Relaxed structures from a DFT study of interstitial F at the In core of the 90° Shockley partial in InP (F-43m)

They can include metastable forms and reference structures, such as a clean host or a free molecule. Learned potentials proposed many of the starting structures, and made any amorphous part.

The defect in the dipole's cell (FIn288P288, charge -3), relaxed in r2SCAN:
577
Lattice="20.4103 -20.5032 0.021 22.9027 20.5032 -0.0398 0 0 16.707" pbc="T T T"
P 11.415 -10.675 0.014
P 25.872 -10.644 0.006
In 21.089 -9.814 0.009
In 28.276 -9.801 0.004
P 21.139 -7.256 0.014
P 28.304 -7.25 0.019
In 16.333 -6.401 0.002
In 23.55 -6.386 0.018
In 30.709 -6.415 0.039
In 8.956 -6.328 0.016
P 16.508 -3.865 0
P 30.781 -3.855 0.034
P 8.94 -3.775 0.018
P 23.705 -3.828 0.021
In 18.932 -2.986 0.017
In 26.123 -2.955 0.034
F 13.87 -1.912 0.013
P 19.361 -0.447 0.009
In 8.209 0.395 0.041
In 21.769 0.436 0.022
P 22.072 2.99 0.012
P 15.007 3.088 -0.011
In 17.36 3.915 0.005
In 24.492 3.86 0.022
P 24.599 6.421 0.008
P 31.879 6.364 0.014
P 17.443 6.458 0.01
In 34.305 7.245 -0.022
In 19.832 7.291 0.005
In 27.023 7.263 0.015
P 12.64 9.799 -0.001
P 19.842 9.842 0.001
P 27.053 9.829 -0.004
In 15.046 10.601 0.014
In 22.237 10.701 -0.008
In 29.474 10.688 0.001
P 15.021 13.139 0.041
P 22.185 13.258 -0.025
P 29.448 13.253 -0.02
In 24.589 14.111 -0.027
P 3.542 -0.439 0.063
In 31.868 3.782 0.071
In 33.2 -3.111 0.219
In 14.518 0.518 0.205
P 33.999 -0.647 0.708
In 12.059 0.652 1.471
P 36.028 -0.658 1.657
In 15.136 -2.877 1.916
P 12.694 -3.828 2.017
In 36.54 -3.164 2.043
In 40.852 0.444 2.022
P 11.408 3.079 2.033
In 35.541 3.727 2.047
In 6.758 3.899 2.033
In 13.789 3.939 2.037
In 9.062 7.293 2.038
P 20.842 16.645 2.037
In 23.228 17.513 2.036
P 22.849 20.06 2.035
P 17.622 -17.509 2.074
In 20.031 -16.646 2.087
P 19.913 -14.091 2.09
P 27.081 -14.056 2.073
In 15.032 -13.266 2.09
In 22.319 -13.232 2.093
P 15.04 -10.69 2.091
P 22.29 -10.675 2.094
P 29.441 -10.669 2.089
In 31.848 -9.875 2.102
In 10.201 -9.787 2.11
In 17.464 -9.817 2.1
In 24.69 -9.802 2.099
P 17.515 -7.255 2.111
P 31.829 -7.341 2.122
P 10.203 -7.21 2.1
P 24.733 -7.249 2.102
In 12.648 -6.371 2.061
In 19.941 -6.394 2.103
In 27.135 -6.383 2.109
P 5.234 -3.813 2.098
P 20.106 -3.836 2.119
P 27.274 -3.831 2.116
In 22.535 -2.963 2.113
In 7.671 -2.924 2.112
P 15.905 -0.435 2.139
P 22.97 -0.424 2.095
P 30.131 -0.449 2.096
In 4.796 0.43 2.127
In 18.263 0.432 2.116
In 25.436 0.431 2.074
P 4.393 2.978 2.069
P 18.503 2.991 2.087
P 25.716 2.989 2.091
In 28.182 3.797 2.114
In 20.895 3.855 2.1
P 35.516 6.325 2.053
P 21.004 6.415 2.093
P 28.242 6.376 2.091
P 13.837 6.478 2.089
In 30.675 7.219 2.123
In 16.241 7.264 2.099
In 23.406 7.28 2.096
P 16.242 9.808 2.113
P 23.436 9.842 2.082
P 30.695 9.803 2.088
In 18.631 10.664 2.09
In 25.847 10.7 2.081
P 18.584 13.215 2.078
P 25.812 13.262 2.065
In 20.967 14.09 2.064
In 28.23 14.129 2.068
In 34.238 -6.597 2.173
In 29.691 -2.982 2.158
P 33.05 2.927 2.184
P 34.224 -4.086 2.285
P 7.245 -0.382 2.255
In 32.565 0.418 2.498
P 12.305 -0.433 3.849
In 37.042 0.394 3.944
P 39.559 -0.437 4.027
P 16.372 -3.767 4.124
In 11.618 -2.899 4.124
In 1.138 0.435 4.143
P 36.832 2.95 4.12
P 14.91 2.972 4.123
P 7.869 3.105 4.148
In 39.266 3.82 4.115
In 10.254 3.958 4.128
P 10.248 6.498 4.134
In 24.574 14.095 4.149
P 24.442 16.651 4.129
In 19.632 17.53 4.11
P 21.229 -17.516 4.173
In 23.629 -16.654 4.18
P 16.272 -14.118 4.172
P 23.509 -14.099 4.181
In 18.69 -13.25 4.178
In 25.904 -13.235 4.178
P 11.42 -10.692 4.189
P 18.678 -10.69 4.181
P 25.86 -10.683 4.185
In 13.836 -9.787 4.179
In 21.09 -9.822 4.183
In 28.256 -9.835 4.183
P 21.144 -7.266 4.185
P 28.26 -7.296 4.198
P 13.868 -7.213 4.17
In 30.657 -6.479 4.211
In 23.552 -6.388 4.19
In 16.302 -6.323 4.182
In 9.027 -6.247 4.192
P 30.711 -3.967 4.245
P 37.703 -3.905 4.174
P 23.713 -3.837 4.193
P 9.045 -3.641 4.206
In 3.945 -2.989 4.173
In 18.844 -2.971 4.177
In 26.129 -2.96 4.213
P 3.543 -0.445 4.169
P 19.342 -0.439 4.239
P 26.545 -0.427 4.19
In 14.702 0.392 4.197
In 21.769 0.429 4.19
P 29.371 2.941 4.219
P 22.085 2.984 4.178
In 17.302 3.822 4.168
In 24.51 3.847 4.181
P 31.883 6.331 4.226
P 17.404 6.385 4.185
P 24.615 6.415 4.174
In 19.799 7.246 4.18
In 34.304 7.222 4.153
In 12.65 7.296 4.173
In 27.038 7.27 4.173
P 12.636 9.834 4.181
P 19.825 9.804 4.174
P 27.076 9.844 4.163
In 15.048 10.616 4.212
In 22.219 10.677 4.169
In 29.5 10.723 4.169
P 22.172 13.236 4.153
P 29.503 13.306 4.152
In 17.384 14.047 4.17
In 33.09 -3.082 4.335
In 29.029 0.36 4.294
In 31.856 3.735 4.31
P 15.022 13.148 4.251
In 8.369 0.586 4.383
P 32.596 -0.681 4.706
In 10.855 0.582 5.656
In 40.806 0.424 6.127
P 17.595 -17.523 6.246
P 36.232 -0.497 6.153
P 11.425 3.039 6.181
In 13.816 3.86 6.224
P 13.829 6.418 6.244
P 35.549 6.377 6.242
In 9.062 7.296 6.233
In 25.843 10.678 6.249
P 18.589 13.199 6.249
P 25.799 13.24 6.234
In 20.965 14.097 6.236
In 28.215 14.1 6.233
P 20.834 16.655 6.204
In 23.221 17.525 6.212
P 22.848 20.075 6.182
In 20.011 -16.662 6.258
P 19.902 -14.103 6.269
P 27.08 -14.059 6.281
In 15.06 -13.243 6.262
In 22.31 -13.243 6.27
P 15.052 -10.677 6.26
P 22.281 -10.684 6.274
P 29.446 -10.664 6.273
In 31.849 -9.85 6.29
In 10.215 -9.777 6.274
In 17.472 -9.81 6.262
In 24.68 -9.808 6.269
P 17.518 -7.251 6.252
P 24.719 -7.257 6.282
P 31.839 -7.317 6.301
P 10.228 -7.189 6.277
In 19.942 -6.399 6.268
In 27.121 -6.391 6.286
In 12.669 -6.307 6.266
P 5.195 -3.849 6.258
P 20.082 -3.846 6.252
P 27.249 -3.85 6.307
P 12.74 -3.724 6.288
In 22.511 -2.98 6.266
In 36.513 -3.041 6.258
In 7.605 -2.927 6.263
In 15.258 -2.927 6.282
In 29.626 -2.89 6.294
P 6.995 -0.435 6.316
P 22.924 -0.442 6.269
In 4.631 0.426 6.292
In 18.103 0.422 6.312
In 25.341 0.441 6.257
P 4.38 2.985 6.256
P 18.477 2.971 6.261
P 25.693 2.994 6.275
In 20.886 3.83 6.261
In 28.147 3.84 6.285
In 35.601 3.806 6.258
In 6.754 3.893 6.262
P 20.998 6.395 6.264
P 28.229 6.411 6.27
In 16.227 7.241 6.274
In 30.665 7.245 6.293
In 23.403 7.259 6.26
P 16.24 9.789 6.295
P 23.431 9.823 6.253
P 30.7 9.826 6.261
In 18.63 10.648 6.261
In 34.232 -6.507 6.353
P 34.198 -3.98 6.433
P 15.643 -0.382 6.422
P 30.204 -0.444 6.373
P 33.196 2.887 6.4
In 33.84 0.367 6.593
P 10.577 -0.438 8.036
In 37.394 0.411 8.184
P 21.217 -17.52 8.348
In 13.835 -9.811 8.349
P 13.89 -7.242 8.331
P 37.707 -3.935 8.33
In 11.272 -2.91 8.268
P 19.345 -0.459 8.35
P 39.78 -0.454 8.286
In 1.117 0.428 8.34
In 21.749 0.432 8.343
In 28.812 0.391 8.255
P 36.877 2.938 8.329
P 7.929 2.981 8.326
P 14.993 3.107 8.338
In 39.285 3.847 8.31
In 10.291 3.894 8.283
P 10.25 6.444 8.309
In 34.285 7.225 8.329
In 12.65 7.259 8.329
P 12.641 9.799 8.341
P 27.05 9.827 8.345
In 22.235 10.691 8.34
P 22.182 13.249 8.324
P 29.439 13.243 8.331
In 17.389 14.025 8.336
In 24.586 14.104 8.322
P 24.455 16.661 8.299
In 19.646 17.493 8.309
In 23.614 -16.655 8.36
P 16.281 -14.098 8.354
P 23.509 -14.095 8.359
In 18.695 -13.233 8.358
In 25.893 -13.194 8.353
P 11.41 -10.688 8.368
P 18.667 -10.673 8.36
P 25.871 -10.646 8.359
In 21.083 -9.819 8.361
In 28.274 -9.8 8.358
P 21.121 -7.263 8.366
P 28.3 -7.254 8.37
In 8.951 -6.368 8.366
In 16.331 -6.396 8.354
In 23.53 -6.398 8.367
In 30.7 -6.407 8.382
P 30.768 -3.861 8.379
P 8.848 -3.813 8.367
P 16.47 -3.844 8.353
P 23.651 -3.846 8.373
In 3.962 -2.978 8.351
In 18.918 -2.996 8.36
In 26.058 -2.965 8.363
P 3.541 -0.438 8.414
P 26.376 -0.428 8.401
In 8.189 0.403 8.39
P 22.067 2.983 8.356
P 29.316 2.951 8.382
In 31.807 3.708 8.433
In 24.491 3.849 8.359
In 17.372 3.89 8.355
P 31.868 6.315 8.375
P 17.439 6.436 8.361
P 24.598 6.413 8.356
In 19.83 7.275 8.353
In 27.019 7.262 8.359
P 19.841 9.828 8.351
In 15.038 10.628 8.38
In 29.473 10.677 8.351
P 15.005 13.172 8.423
In 14.537 0.59 8.549
In 33.165 -3.072 8.58
P 33.906 -0.601 9.141
In 12.055 0.591 9.833
P 35.969 -0.631 10.047
P 12.755 -3.725 10.278
P 17.631 -17.508 10.426
In 20.036 -16.644 10.439
P 19.914 -14.091 10.442
P 27.081 -14.058 10.425
In 15.019 -13.28 10.441
In 22.319 -13.234 10.447
P 15.033 -10.702 10.44
P 22.284 -10.679 10.447
P 29.445 -10.674 10.439
In 31.856 -9.89 10.447
In 12.672 -6.302 10.387
P 27.215 -3.852 10.448
P 5.22 -3.816 10.449
In 36.503 -3.134 10.416
In 15.294 -2.945 10.448
P 29.937 -0.466 10.395
In 40.889 0.45 10.381
P 4.392 2.979 10.422
P 11.421 3.04 10.374
P 18.504 2.975 10.443
In 35.517 3.705 10.405
In 6.758 3.898 10.39
In 13.783 3.948 10.404
P 35.497 6.307 10.408
P 21.004 6.405 10.444
P 13.834 6.483 10.437
In 9.064 7.288 10.391
In 16.244 7.257 10.449
In 23.405 7.275 10.444
P 23.436 9.837 10.432
P 30.704 9.811 10.439
In 18.635 10.657 10.441
In 25.846 10.698 10.431
P 18.591 13.207 10.43
P 25.811 13.261 10.415
In 20.974 14.082 10.417
In 28.229 14.126 10.421
P 20.854 16.637 10.393
In 23.237 17.509 10.393
P 22.875 20.057 10.394
In 10.212 -9.772 10.461
In 17.454 -9.818 10.452
In 24.683 -9.811 10.451
P 31.84 -7.357 10.451
P 17.5 -7.253 10.469
P 24.716 -7.259 10.452
P 10.229 -7.184 10.452
In 19.927 -6.402 10.458
In 27.118 -6.402 10.452
P 20.062 -3.845 10.48
In 22.488 -2.974 10.465
In 29.616 -3.009 10.454
In 7.643 -2.916 10.493
P 15.899 -0.447 10.46
P 22.834 -0.428 10.477
In 4.794 0.432 10.481
In 18.271 0.416 10.471
In 25.241 0.465 10.466
P 25.677 3.003 10.462
In 20.897 3.844 10.452
In 28.14 3.841 10.462
P 28.226 6.411 10.457
In 30.672 7.222 10.464
P 16.246 9.802 10.461
In 34.221 -6.531 10.553
P 7.245 -0.374 10.611
P 33.01 2.859 10.57
P 34.158 -3.997 10.706
In 32.287 0.38 10.892
P 12.324 -0.428 12.22
In 37.103 0.423 12.261
In 11.628 -2.898 12.425
P 39.592 -0.436 12.379
P 21.233 -17.516 12.526
In 23.632 -16.657 12.536
P 16.275 -14.109 12.523
P 23.507 -14.102 12.535
In 18.694 -13.246 12.528
In 25.902 -13.245 12.532
P 11.416 -10.688 12.542
P 18.675 -10.688 12.53
P 25.852 -10.694 12.537
In 28.249 -9.86 12.532
In 13.833 -9.781 12.518
In 21.087 -9.824 12.535
P 21.134 -7.268 12.539
P 28.244 -7.323 12.541
P 13.864 -7.206 12.498
In 30.658 -6.582 12.546
In 23.54 -6.396 12.539
In 9.031 -6.24 12.544
P 30.623 -4.064 12.529
P 37.712 -3.905 12.511
P 23.68 -3.843 12.542
P 9.053 -3.635 12.547
In 3.956 -2.99 12.538
In 26.087 -2.975 12.538
P 3.558 -0.445 12.529
P 26.413 -0.428 12.543
In 1.158 0.437 12.5
In 14.727 0.406 12.536
In 28.815 0.417 12.466
P 14.915 2.984 12.475
P 22.072 2.99 12.547
P 36.849 2.966 12.466
P 7.876 3.102 12.5
In 17.31 3.822 12.524
In 39.284 3.834 12.463
In 10.267 3.94 12.475
In 24.488 3.869 12.545
P 17.409 6.383 12.533
P 24.607 6.433 12.536
P 10.253 6.484 12.481
In 19.804 7.243 12.531
In 34.299 7.227 12.503
In 12.652 7.292 12.53
In 27.027 7.294 12.536
P 12.638 9.831 12.534
P 19.832 9.8 12.524
P 27.074 9.863 12.521
In 22.225 10.674 12.521
In 29.501 10.732 12.517
P 22.181 13.232 12.504
P 29.506 13.314 12.504
In 17.394 14.044 12.518
In 24.582 14.094 12.504
P 24.454 16.65 12.485
In 19.644 17.527 12.459
In 16.299 -6.321 12.551
P 16.366 -3.764 12.632
In 18.837 -2.977 12.563
P 19.32 -0.443 12.615
In 21.727 0.439 12.592
P 29.337 2.949 12.566
P 31.871 6.339 12.579
In 15.049 10.612 12.554
P 15.03 13.148 12.588
In 8.381 0.583 12.744
In 31.837 3.75 12.656
In 32.919 -3.127 12.788
P 32.242 -0.639 13.413
In 10.864 0.583 14.03
P 30.206 -0.618 14.355
P 36.178 -0.501 14.405
In 40.833 0.433 14.474
P 11.435 3.044 14.537
P 20.849 16.653 14.549
P 22.866 20.075 14.535
P 17.604 -17.518 14.595
In 20.02 -16.659 14.611
P 19.903 -14.101 14.62
P 27.082 -14.063 14.634
In 15.069 -13.228 14.613
In 22.311 -13.244 14.624
P 15.052 -10.664 14.606
P 22.277 -10.686 14.627
P 29.446 -10.67 14.624
In 31.853 -9.868 14.65
In 10.207 -9.777 14.629
In 17.476 -9.811 14.616
In 24.677 -9.817 14.623
P 17.524 -7.257 14.61
P 24.709 -7.265 14.631
P 10.211 -7.198 14.633
In 19.946 -6.396 14.629
In 27.114 -6.43 14.635
In 12.655 -6.346 14.603
P 27.196 -3.879 14.64
P 5.222 -3.841 14.615
P 12.704 -3.791 14.565
P 20.101 -3.843 14.622
In 29.597 -3.109 14.614
In 36.512 -3.05 14.58
In 22.526 -2.974 14.637
In 7.647 -2.929 14.65
P 4.384 2.984 14.611
P 18.486 2.996 14.626
P 25.68 3.008 14.636
In 35.635 3.834 14.601
In 6.76 3.888 14.616
In 13.833 3.855 14.598
In 20.888 3.85 14.629
In 28.125 3.85 14.629
P 13.83 6.417 14.6
P 21 6.411 14.624
P 28.224 6.416 14.626
P 35.556 6.397 14.591
In 16.229 7.235 14.622
In 9.065 7.288 14.582
In 23.402 7.275 14.624
In 30.656 7.262 14.642
P 16.247 9.781 14.633
P 23.434 9.836 14.613
P 30.691 9.835 14.613
In 18.636 10.644 14.61
In 25.845 10.69 14.611
P 18.6 13.194 14.594
P 25.806 13.25 14.593
In 20.975 14.094 14.586
In 28.223 14.109 14.591
In 23.234 17.525 14.565
P 31.841 -7.331 14.66
In 34.239 -6.537 14.69
P 7.007 -0.439 14.675
P 22.936 -0.433 14.651
In 4.645 0.425 14.652
In 18.118 0.454 14.681
In 25.346 0.459 14.66
P 33.221 2.929 14.739
P 34.201 -3.999 14.768
In 15.119 -2.821 14.825
P 15.68 -0.315 14.754
In 33.882 0.443 15.044
P 10.595 -0.441 16.398
In 37.378 0.398 16.466
P 37.719 -3.941 16.647
In 11.47 -2.863 16.634
P 39.768 -0.454 16.605
In 10.289 3.903 16.634
In 19.654 17.493 16.644
P 21.219 -17.519 16.703
In 23.616 -16.654 16.714
P 16.283 -14.095 16.705
P 23.511 -14.094 16.713
In 18.7 -13.233 16.711
In 25.895 -13.193 16.706
P 18.674 -10.673 16.713
In 13.842 -9.804 16.703
P 13.886 -7.24 16.686
In 3.975 -2.979 16.707
P 26.644 -0.426 16.662
In 1.119 0.429 16.701
In 29.144 0.417 16.656
P 36.883 2.931 16.668
P 7.933 2.977 16.681
P 29.391 2.973 16.685
In 39.29 3.848 16.659
P 10.249 6.451 16.662
In 12.653 7.256 16.688
In 17.396 14.017 16.677
P 24.462 16.667 16.657
